| formula | space group | case | observed | theory | remark | result |
|---|---|---|---|---|---|---|
| zinc-blende CdSe | F-43m, No. 216 | (110) surface, d_slab = 4.3 Å | bulk CdSe (zincblende, F-43m): band gap = 1.7 eV (300 K) | PBEsol | - | computed band gap 1.9 eV |
| wurtzite GaAs | P6_3mc, No. 186 | Fe_Ga defect, substituted fraction x = 1/18 | - | PBE | doubtful: the moment doesn't fit the electron count, so bands are partly filled on this k-mesh | computed gap between filled and empty levels 0.000 eV |
| orthorhombic Al6AgAuLa2 | Cmm2, No. 35 | Pb_Al defect (next to 1 Ag and 4 Al), substituted fraction x = 1/18 | - | PBEsol | - | density of states within about 0.4 eV of the Fermi level 0.277 states/eV per atom |
| rhombohedral SnZnO3 | R32, No. 155 | V_Zn[0] defect, 40-atom simulation cell, with respect to the elemental phases | - | LDA | doubtful: it includes the strain energy of another functional's geometry | defect formation energy 6.1 eV |
| rhombohedral In2NP | R3m, No. 160 | V_In[0] defect (next to 4 P), periodic cell with 32 atoms | - | PBE | - | mean outward shift of the defect site's first shell of neighbours -0.415 Å; largest shift of a host atom 0.477 Å |
| trigonal ordered Sn0.25Si0.25Ge0.5 | P3m1, No. 156 | (11-20) surface, slab thickness 8.2 Å, H-passivated | - | PBEsol | - | distance between the film's outermost nuclei other than H 6.428 Å; shortest distance between two atoms other than H 2.405 Å |
| szomolnokite (H2FeSO5) | C2/c, No. 15 | H_i[0] defect, periodic cell with 36 atoms | - | PBEsol | not the ground state | computed widest gap near the Fermi level 1.039 eV; computed gap between filled and empty levels 0.000 eV |
| tetragonal RuNiCo2Si8 | P4/mmm, No. 123 | - | - | GFN1-xTB (tight binding) | doubtful: it relaxed to a cell whose proportions differ from the given one's by over 8% | volume 15 Å³ per atom |
| triclinic Sn2Si3C2Ge3 | P1, No. 1 | Ga_Sn defect (site 1 of 2), substituted fraction x = 1/6 | - | r²SCAN+SOC | - | density of states within about 0.4 eV of the Fermi level 0.086 states/eV per atom |
| monoclinic Sb3GaSeS3Te2 | Cm, No. 8 | two-dimensional (2D) nanosheet, 2 monolayers | - | PET-OMat-S+D3(BJ) (machine-learned potential) | - | cleavage energy 0.4 J/m² |
| triclinic Al3InZn2O8 | P1, No. 1 | N_O defect (site 1 of 8), substituted fraction x = 1/16 | - | PBEsol | - | net spin moment of the cell 1 μB; largest spin moment on one atom 0.406 μB |
| Hf3Ti2N5 | C2/m | (100) surface, 13.6 Å film | - | PBE | - | mean distance to the nearest neighbour 2.123 Å; distance between the film's outermost nuclei 12.38 Å; shortest distance between two atoms 2.000 Å |
| rock-salt SrS | Fm-3m, No. 225 | (001) surface, d_slab = 14.9 Å | - | PBE+D3(BJ) | - | surface energy 0.6 J/m² |
| hexagonal YLaH6O6 | P-6, No. 174 | - | - | HSE06@PBE | - | computed band gap 5.8 eV |
| L12 PdFe3 | - | (111) surface, d_slab = 6.5 Å | - | PBE | - | mean distance to the nearest neighbour 2.595 Å; distance between the film's outermost nuclei 4.391 Å; shortest distance between two atoms 2.579 Å |
| HP3-SiS2 | - | (110) surface, d_slab = 7.8 Å | - | LDA | doubtful: it includes the strain energy of another functional's geometry | surface energy 0.8 J/m² |
| monoclinic HfO2 | P2_1/c, No. 14 | (010) surface, d_slab = 10.3 Å | - | LAK | - | ionization potential 3.9 eV |
| orthorhombic Ta2C | Pbcn, No. 60 | (001) surface, d_slab = 10.7 Å | - | WC | - | work function 3.1 eV |
| tetragonal TaSTe | I-4m2, No. 119 | - | - | r²SCAN | - | lattice constant a 7.491 Å; lattice constant c 10.59 Å |
| tetragonal InScYN3 | I4mm, No. 107 | (110) surface, d_slab = 7.0 Å | - | LDA | doubtful: it includes the strain energy of another functional's geometry | surface energy 1.2 J/m² |
| monoclinic VTiSi4 | P2/c, No. 13 | - | - | rev-vdW-DF2 | doubtful: it includes the strain energy of another functional's geometry | energy of formation -0.5 eV per atom |
| orthorhombic VTa | Cmmm, No. 65 | (100) surface, d_slab = 9.6 Å | - | PBEsol | - | work function 3.8 eV |
| trigonal ZnMnS2 | P3m1, No. 156 | (11-20) surface, d_slab = 3.8 Å | - | r²SCAN | not the ground state | electron affinity 3.8 eV |
| tetragonal Li4OI2 | I4/mmm, No. 139 | two-dimensional (2D) nanosheet, 3 monolayers | - | HSE06@PBE | - | computed smallest direct gap 5.665 eV |
| rhombohedral ordered Cd0.2Zn0.8S | R3m, No. 160 | (11-20) surface, d_slab = 3.8 Å | - | r²SCAN | - | ionization potential 6.3 eV |
| TiCo2NiSi5 | Imm2 | neutral Si vacancy (next to 3 Co, 1 Ni and 6 Si), 36-atom cell, from the pure elements | - | PBEsol | - | defect formation energy 2.7 eV |
| monoclinic Bi3Sb | Cm, No. 8 | (010) surface, d_slab = 6.8 Å | - | PBEsol | - | work function 4.1 eV |
| rhombohedral ScBiO3 | R3c, No. 161 | - | - | optB86b-vdW | - | computed band gap 3.1 eV |
| trigonal Sn2GeSeTe2 | P3m1, No. 156 | (11-20) surface, d_slab = 4.3 Å | - | HSEsol | - | electron affinity 3.8 eV |
| trigonal ZrCdCSe | P3m1, No. 156 | (11-20) surface, d_slab = 8.0 Å | - | r²SCAN | - | electron affinity 3.6 eV |
| orthorhombic ordered Hf0.5Ti0.5O2 | Pmc2_1, No. 26 | (110) surface, d_slab = 3.6 Å | - | LDA | - | electron affinity 4.0 eV |
| trigonal GeSSe | P3m1, No. 156 | two-dimensional (2D) nanosheet, 1L | - | PBE+D3(BJ) | - | energy of formation -0.2 eV per atom |